DFT results

1. Sb$_{2}$AsSe(201) slab (Cm): r2SCAN+rVV10 E$_{surf}$ 0.24 J m-2
2. Ca2Cd2P3 (C2/m), (001) surface: r2SCAN E$_{surf}$ 0.80 J m-2